Calculated properties

GGA-PBE gives a neutral S vacancy in a sheet of HfS2 (36-atom cell) a work function Φ of 4.89 eV. GGA-PBEsol predicts that Ga2LuAlO6 [R3] (remark: doubtful) has a ΔEf of -2.67 eV per atom. PET-OMat-S (machine-learned potential) predicts that the (11-20) face of zinc silicon nitride (ZnSiN2) [R3m, #160] (film 9.3 angstroms in thickness) has a surface energy σ of 0.99 J m⁻². rigid-ion Morse (force field) gives ordered Mg0.5Zn0.5SiO3 [R3, #146] a V/N of 9.2 A^3/atom. r²SCAN predicts that a (100) film of Li2VO2F (about 9 Å thick (on the ordered crystal's own axes), with Ni for the outermost V) has a density of electronic states g(E) within roughly 0.2 eV on either side of the Fermi level of 0.161 states/eV per atom, a degree of spin polarisation around EF of 99.95 % and a maximum local spin moment of 1.304 μB. GGA-PBE gives a Ti_{Nb} center in A15 Nb3Pt [Pm-3n, #223] (sublattice concentration 1/24) (remark: doubtful: it includes the strain energy of another functional's geometry) a ΔE_sub of -0.54 eV. r²SCAN predicts that a N_{i}^× center in CsCl-type TiRu (32-atom host supercell) has a density of electronic states g(E) within roughly 0.4 eV on either side of the Fermi level of 0.272 states/eV per atom. r²SCAN predicts that sodium plumbite (Na2PbO2) [P212121, #19] (remark: doubtful: it includes the strain energy of another functional's geometry) has a ΔEf of -1.41 eV per atom. GGA-PBE predicts that a (111) thin film of NiCu2 (~13 Å thick, outermost Cu replaced by Ta) has a total magnetic moment per atom of 0.14 μB/atom. optB88-vdW predicts that an atomically thin sheet of La2PI2 [P-3m1, #164] (3-layer) has a density of electronic states g(E) within roughly 0.2 eV on either side of the Fermi level of 0.358 states/eV per atom. GGA-PBE predicts that the (001) face of pyrite-type copper diselenide (film 9.0 angstroms in thickness) has a density of electronic states g(E) within roughly 0.2 eV on either side of the Fermi level of 0.648 states/eV per atom. GGA-PBEsol gives Sc2AlN3 [Cmc21, #36] a V/N of 12.1 A^3/atom. MACE-MPA-0 (machine-learned potential) predicts that a Va_{Ti}^× center (next to 2 Ir, 4 Ni and 5 Si) in Ti4IrNi3Si4 [Pm, #6] (24-atom cell, μi = μi(pure element)) has an energy of formation of 3.39 eV. HSEsol predicts that the (11-20) face of LuCuNI [P3m1, #156] (film 7.4 angstroms in thickness) has a calculated energy gap of 2.38 eV. MEAM (force field) gives CoPt [Pmma, #51] a Voigt–Reuss–Hill shear modulus of 75.75 GPa, a modulus of elasticity (Hill average) of 204.3 GPa, a νH of 0.348, a polycrystalline longitudinal sound velocity of 4.569 km/s, an aggregate shear-wave velocity VS of 2.203 km/s and a Debye temperature from elastic constants of 309.6 K. In experiments on CoPt (phase not stated), the Young's modulus is 196.13 GPa (tempered after quenching, partly ordered). r²SCAN gives Lu3Pt3InSn2 [Amm2, #38] a calculated energy gap of 0.00 eV. GGA-PBE gives the (001) face of BaSn [Cmcm, #63] (film 9.5 angstroms in thickness) a surface energy σ of 0.51 J m⁻². PBE+D3 gives the (10-10) face of carborundum (SiC) [P63/mmc, #194] (film 4.9 angstroms in thickness) an ionization energy of 5.78 eV. Experimentally, SiC (phase not stated) has an ionisation energy of 6.46 eV (p-type; sum of electron affinity and band gap). DFT-LDA gives an atomically thin sheet of boron monoarsenide (BAs) [P-6m2, #187] (1L) an electron affinity χ of 4.28 eV. vdW-DF-C09 gives γ-Ge3N4 [Fd-3m] (remark: doubtful) a hole effective mass mh* harmonically averaged over directions of 0.764 mₑ. RPBE predicts that the (111) face of L12 Pt3Al (film 4.5 angstroms in thickness) has a calculated energy gap of 0.00 eV. r²SCAN predicts that the (010) face of titanium monosilicide (TiSi) [Cmmm, #65] (film 8.4 angstroms in thickness) has a density of electronic states g(E) within roughly 0.2 eV on either side of the Fermi level of 0.756 states/eV per atom. PBE+D3(BJ) gives Sb4SeS3I4 [Pm] a SbSeI–SbSI mixing energy (Pnma endmembers as reference) of 1.837 meV per atom. rev-vdW-DF2 predicts that InAlO3 [R3c, #161] (remark: doubtful: it includes the strain energy of another functional's geometry) has a ΔEf of -2.46 eV per atom.